Calculated properties

CaBe2Ge2 (P4/nmm), (100) surface, 7.9 Å film / rSCAN (remark: doubtful: it includes the strain energy of another functional's geometry) / E_surf: 0.9 J m-2
(010)-oriented Sb2STe2 surface (C2/m, No. 12), 4.1 Å film / PET-MAD-S 1.6+D3(BJ) (machine-learned potential) / E_surf: 0.2 J m-2
cobalt nickel silicide CoNiSi4 (C2/m, No. 12), (100) slab, 18.5 Å film / r2SCAN+rVV10 (remark: doubtful: it includes the strain energy of another functional's geometry) / E_surf: 1.7 J m-2
hafnium germanide HfGe2 (Cmcm, No. 63), (010) slab, 22.1 Å film / CHGNet 0.3.0 (machine-learned potential) / E_surf: 0.6 J m-2
Ti3CN2 (P-3m1), (10-10) surface, 5.2 Å film / PBE (remark: doubtful: it includes the strain energy of another functional's geometry) / E_surf: 3.1 J m-2
C40 TaSi2 (P6422), (0001) surface, 10.9 Å film / PBE (remark: doubtful: it includes the strain energy of another functional's geometry) / E_surf: 2.3 J m-2
Fe-Co-Ni compound Fe2CoNi (P4/mmm, No. 123), (110) slab, 4.1 Å film / PBEsol (remark: doubtful: the cells may differ in a second way, such as a distortion that only some of them made, so their differences needn't come from the stated change) / E_surf: 2.2 J m-2
(110)-oriented bcc V surface, 12.6 Å film / r2SCAN (remark: doubtful: it includes the strain energy of another functional's geometry) / E_surf: 2.7 J m-2 [experiment: V (bcc, Im-3m): mean surface energy 2.5 J/m²]
orthorhombic tridymite (SiO2) (C222_1, No. 20), (110) slab, 13.2 Å film / PBE / E_surf: 1.8 J m-2 [experiment: SiO2 (phase not stated): mean surface energy 0.2577 J/m² (powder, filler surface in air, sum of dispersion and polar components, gravimetric wetting measurement)]
(11-20)-oriented 2H-CuAlO2 surface, 5.8 Å film / MACE-MPA-0 (machine-learned potential) / E_surf: 1.2 J m-2
Mg5Pb (P-62m), (10-10) surface, 14.5 Å film / PBEsol / E_surf: 0.8 J m-2
TiNbSi4 (F222), (110) surface, 4.1 Å film / PBE (remark: doubtful: it includes the strain energy of another functional's geometry) / E_surf: 1.9 J m-2